Calculations on Ba3SrO2I4 in Cm (-2.4% uniaxial strain along [010]) with MACE-MPA-0 (machine-learned potential) yield a volume of 35.9 Å³ per atom.
With PBE, we obtain for ordered In0.5Al0.5N in Pmc21, no. 26 (biaxially strained by +2.4% in the (001) plane) a longest distance from Al to its first shell of neighbours of 1.981 Å and a strain normal to the (001) plane of -1.421 %.
Calculations on Ge7C in P-43m (+3% biaxial strain in the (001) plane, other dimensions held) with PBEsol yield a calculated band gap of 0.00 eV.
Calculations on ordered Hf0.5Zr0.5S2 in P2/m, no. 10 (at the lattice parameters of HfTiS4) with PBE+D3(BJ) yield a lowest optical phonon at the zone centre (negative if imaginary) of 75.70 cm⁻¹.
Calculations on RhCuAl6 in P-6m2 (at 2.5 GPa) with LAK yield a density of states within about 0.2 eV of the Fermi level of 0.317 states/eV per atom.
With PET-MAD-S 1.6 (machine-learned potential), we obtain for Ti2NbN3 in Immm (+1% biaxial strain in the (100) plane) a volume of 10.1 Å³ per atom.
With PBEsol, we obtain for Ti2Si3C5 in P3m1 (-0.5% uniaxial strain along [0001]) a lattice constant a of 3.172 Å, a lattice constant c of 12.95 Å, a density of 3.532 g/cm³, a mean distance to the nearest neighbour of 1.916 Å, a shortest distance from Si to its first shell of neighbours of 1.857 Å and a longest distance from Si to its first shell of neighbours of 1.928 Å.
With r2SCAN, we obtain for Ge2InSbTe5 in P3m1 a density of states within about 0.2 eV of the Fermi level of 0.273 states/eV per atom.
Calculations on PdPtTe2Se2 in P2/m, no. 10 with PET-OMat-S (machine-learned potential) yield a lowest optical phonon at the zone centre (negative if imaginary) of 78.72 cm⁻¹.
Calculations on ZrMoCS in P-6m2 (P-6m2 order with 0% unlike pairs) with PET-MAD-S 1.6 (machine-learned potential) yield an energy relative to the P-6m2 order with 100% unlike pairs of -9.901 meV/atom.
With LDA, we obtain for AlWCo6 in P4/mmm, no. 123 a density of 11.00 g/cm³, a mean distance to the nearest neighbour of 2.455 Å, a lattice constant a of 3.517 Å, a lattice constant c of 6.886 Å and a mean distance from the W site to its 12 nearest neighbours of 2.478 Å.
Calculations on TlInAsBr in Fmmm, no. 69 (biaxially strained by -2% in the (100) plane) with PBEsol yield a calculated band gap of 0.00 eV.
With PBE, we obtain for PbSi2 in C2/m, no. 12 (biaxially strained by +1.6% in the (001) plane) a longest distance from Pb to its first shell of neighbours of 3.018 Å and a strain normal to the (001) plane of -1.130 %.
Calculations on La2CuTiS6 in Fm-3m, no. 225 with r2SCAN yield an energy of formation of -1.54 eV per atom.
With rVV10, we obtain for Sn4S2TeSe in Pm, no. 6 (biaxially strained by +2.4% in the (001) plane) (remark: doubtful) a mean electron mass of 0.30 electron masses.
Calculations on EuPbTe2 in R-3m with PBE yield a net moment of 1.75 μB per atom.